dissociation of Al(acac)(CH3)* into Al(CH3)* and acac* (acac = acetylacetonate) at Mo(111), acac: acetylacetonate
functional: r2SCAN+rVV10//rev-vdW-DF2
remark: the same calculation in rev-vdW-DF2 missed its lab check
ETS − EIS, with the adsorbed reactant as initial state: 1.86 eV

β-Si3N4(0001) covered with NH2 (6.0 nm⁻²) and NH (6.0 nm⁻²), band of the rock of NH2 bonded to Si (mixed with the motion of the slab's own bonds; 7 modes per cell) at the reacting site before the step N-H* + MoCl5 → N-MoCl4* + HCl, computational cell 1.5 nm² in area
functional: r2SCAN+rVV10
remark: such values missed their lab check in r2SCAN+rVV10
lowest harmonic normal-mode frequency within the band: 870 1/cm
highest harmonic frequency in the band: 910 1/cm
harmonic wavenumber ν̃ probed by a surface-normal electric field: 901 1/cm
harmonic wavenumber ν̃ probed by an in-plane electric field: 877 1/cm

the reaction CH3CH2I* → C2H5* + I* on Rh(111) precovered with 1.9 acac per nm², 1.57 nm² cell, acac: acetylacetonate
functional: optB88-vdW//rev-vdW-DF2
remark: the same calculation in rev-vdW-DF2 missed its lab check on clean surfaces' barriers; the clean surface's cell may differ in width
ETS(covered) − ETS(clean), both relative to the gas phase: 0.15 eV

orthorhombic molybdenum hemicarbide (Mo2C) (Pbcn), bound O–vacancy pair, with the vacancy on the Mo site,, O coordination: 5 Mo + 2 C, incl. E_f(V_Mo) vs. elemental Mo, O source: H2O, H2 released
functional: PBEsol on rescaled r2SCAN geometries
remark: not checked against measurements; a lower form may have been missed
dissolution energy neglecting zero-point vibrations: 3.92 eV
solution energy E_sol with r²SCAN ZPE: 3.71 eV